Ti6ZnGe (space group Fm-3m), species: GaAs / r²SCAN / energy given off on taking up solid GaAs 3.4 eV per formula unit of GaAs / mass that the first step takes up as GaAs 13.6 %